Computed values

Q: What does r²SCAN give for Ge on Si's site next to N on Si's site in diamond cubic Si in Fd-3m (charge +1, C3v symmetry, atom: the defect's N, with 3 Si and 1 Ge as neighbours) (remark: may depend on the cell's size and k-points)?
A: The on-site force constant along the stiffest axis (all other atoms fixed) is 11.5 eV/Å², the on-site IFC (intermediate axis, other atoms fixed) is 11.3 eV/Å² and the minimum principal value of the onsite force-constant tensor Φii (all other atoms clamped) is 6.09 eV/Å².

Q: What does HSE06 on r2SCAN geometries give for an In atom (neighbours O at 2.04, 2.10, 2.11 and 2.19 Å; H at 1.85 Å; nearest metal Zn at 2.91 Å; 1.85 Å from the defect) at interstitial H (charge 0; as H on metal; nearest metals Zn at 1.7 Å, In at 1.8 Å, Zn at 2.7 Å, Ga at 3.3 Å and In at 3.4 Å) in a-In–Ga–Zn–O with cation ratio In:Ga:Zn = 1:1:2 (remark: a learned potential made the glass; the structure isn't a minimum in HSE06; this form is never the stable one in HSE06)?
A: The s-projected atomic spin population (PAW sphere) is -0.008 electrons, the p-orbital spin population in the atom's PAW sphere is 0.010 electrons and the l = 2 spin population in the atom's PAW augmentation sphere is 0.018 electrons.